Computed values

* wurtzite MgSe (space group P63mc), C substituting for Se, 1 in 24: r2SCAN net spin magnetic moment per cell 2 Bohr magnetons
* trigonal CrSrLiF$_6$ (space group P312), neutral native Cr interstitial (Cr$_{\mathrm{i}}$), 27-atom supercell: MS-B86bl net spin magnetic moment per cell 15 Bohr magnetons, maximum spin magnetic moment on a single atom 3.612 Bohr magnetons
* orthorhombic KCs$_3$Cl$_4$ (space group Cmmm), neutral K-site vacancy (V$_{\mathrm{K}}$), 32-atom supercell: r²SCAN+D3(BJ)-ATM net spin magnetic moment per cell 1 Bohr magnetons, maximum spin magnetic moment on a single atom 0.106 Bohr magnetons
* monoclinic TiHf$_2$GeO$_8$ (space group P2), neutral Hf-site vacancy (V$_{\mathrm{Hf}}$) (site 2 of 2), 36-atom supercell: SCAN+rVV10 net spin magnetic moment per cell 4 Bohr magnetons, maximum spin magnetic moment on a single atom 1.036 Bohr magnetons
* hexagonal GeSb4Te7 (space group P-3m1), W substituting for Sb (site 2 of 2), 1 in 16: rVV10 net spin magnetic moment per cell 3 Bohr magnetons, maximum spin magnetic moment on a single atom 1.732 Bohr magnetons
* rhombohedral Al$_2$Bi$_2$SrO$_7$ (space group R32), Si replacing Bi (Si$_{\mathrm{Bi}}$), 1 in every 8 substituted: LDA net spin magnetic moment per cell 1 Bohr magnetons, maximum spin magnetic moment on a single atom 0.193 Bohr magnetons
* rhombohedral CrRbC$_2$O$_6$ (space group R$\bar{3}$), neutral C-site vacancy (V$_{\mathrm{C}}$), 40-atom supercell: PBEsol net spin magnetic moment per cell 8 Bohr magnetons, maximum spin magnetic moment on a single atom 2.516 Bohr magnetons
* triclinic AlGaMgSe$_2$Te$_2$ (space group P1), Bi replacing Se (Bi$_{\mathrm{Se}}$) (site 1 of 2), 1 in every 10 substituted: r2SCAN net spin magnetic moment per cell 1 Bohr magnetons, maximum spin magnetic moment on a single atom 0.308 Bohr magnetons
* tetragonal BeO (space group P4$_2$/mnm), Pt replacing Be (Pt$_{\mathrm{Be}}$), 12.5% Pt substitution: WC net spin magnetic moment per cell 1.998 Bohr magnetons, maximum spin magnetic moment on a single atom 1.092 Bohr magnetons
* monoclinic BiLuO$_4$ (space group C2/c), N replacing O (N$_{\mathrm{O}}$) (3-fold site), 1 in every 16 substituted: BEEF-vdW net spin magnetic moment per cell 1 Bohr magnetons, maximum spin magnetic moment on a single atom 0.581 Bohr magnetons
* rock-salt GaN (space group Fm-3m), V substituting for Ga, 1 in 16: PBEsol net spin magnetic moment per cell 1.94 Bohr magnetons, maximum spin magnetic moment on a single atom 1.706 Bohr magnetons
* monoclinic Cd$_6$SSe$_3$Te$_2$ (space group Pm), Sb replacing Te (Sb$_{\mathrm{Te}}$) (site 1 of 2), 1 in every 8 substituted: HSE06 (remark: doubtful) net spin magnetic moment per cell 1 Bohr magnetons, maximum spin magnetic moment on a single atom 0.234 Bohr magnetons
* SrCO3 (space group Imm2), B substituting for C, 1 in 8: r2SCAN net spin magnetic moment per cell 1 Bohr magnetons, maximum spin magnetic moment on a single atom 0.297 Bohr magnetons
* tetragonal Al$_3$Ga$_3$N$_4$P$_2$ (space group P$\bar{4}$m2), neutral Al-on-P antisite (Al$_{\mathrm{P}}$), 48-atom supercell: HSE06 (remark: doubtful) net spin magnetic moment per cell 0.000 Bohr magnetons
* rhombohedral In$_7$P$_3$As$_4$ (space group R3), Ge replacing As (Ge$_{\mathrm{As}}$) (site 2 of 2), 1 in every 8 substituted: TM (remark: doubtful) net spin magnetic moment per cell 0.245 Bohr magnetons, maximum spin magnetic moment on a single atom 0.036 Bohr magnetons
* monoclinic GaAuAg$_2$F$_6$ (space group C2/m), neutral interstitial Cu (Cu$_{\mathrm{i}}$), 30-atom supercell: r²SCAN+D3(BJ) net spin magnetic moment per cell 1 Bohr magnetons, maximum spin magnetic moment on a single atom 0.437 Bohr magnetons
* rhombohedral Na$_2$KSbCl$_6$ (space group R3), neutral native K interstitial (K$_{\mathrm{i}}$), 30-atom supercell: LDA net spin magnetic moment per cell 1 Bohr magnetons, maximum spin magnetic moment on a single atom 0.316 Bohr magnetons
* monoclinic ReI$_3$ (space group P2$_1$/m), W replacing Re (W$_{\mathrm{Re}}$) (7-fold site), 1 in every 6 substituted: revTPSS net spin magnetic moment per cell 1 Bohr magnetons, maximum spin magnetic moment on a single atom 0.348 Bohr magnetons
* monoclinic ZnCd$_7$S$_2$Se$_6$ (space group Pm), As replacing S (As$_{\mathrm{S}}$) (next to 3 Cd and 1 Zn), 1 in every 4 substituted: r²SCAN+D3(BJ)-ATM (remark: doubtful) net spin magnetic moment per cell 0.351 Bohr magnetons, maximum spin magnetic moment on a single atom 0.110 Bohr magnetons
* WSSe (space group P-6m2), Fe substituting for W (next to 6 S), 1 in 8: r2SCAN net spin magnetic moment per cell 2.064 Bohr magnetons, maximum spin magnetic moment on a single atom 2.569 Bohr magnetons
* Ti2FeAl3 (space group P63/mmc), Mn substituting for Fe, 25% Mn: LDA (VWN) (remark: doubtful) net spin magnetic moment per cell 0.001 Bohr magnetons
* orthorhombic GaSc$_3$N$_4$ (space group Pmmm), Si replacing N (Si$_{\mathrm{N}}$) (site 4 of 5), 3.12% Si substitution: r2SCAN net spin magnetic moment per cell 1 Bohr magnetons, maximum spin magnetic moment on a single atom 0.253 Bohr magnetons
* orthorhombic GaGd$_3$O (space group C222), Al replacing Ga (Al$_{\mathrm{Ga}}$), 1 in every 6 substituted: HSE06 net spin magnetic moment per cell 0.077 Bohr magnetons, maximum spin magnetic moment on a single atom 7.092 Bohr magnetons
* tetragonal RhK$_4$O$_5$ (space group I4), Fe replacing Rh (Fe$_{\mathrm{Rh}}$), 1 in every 4 substituted: HSE06 (remark: doubtful: two programs disagree under PBEsol) net spin magnetic moment per cell 13 Bohr magnetons